DFT results

| Crystal | Space group | Method | Remark | Mixing energy relative to In₃GaSe₂S₂ and In₃GaSe₂Te₂ in the P3m1 structure [meV atom⁻¹] |
|---|---|---|---|---|
| In₃GaSe₂TeS | No. 157 | PBE+D3 | doubtful: it includes the strain energy of another functional's geometry | -1.269 |
| In₉Ga₃Se₆Te₅S | No. 157 | PBE+D3 | doubtful: it includes the strain energy of another functional's geometry | 0.006 |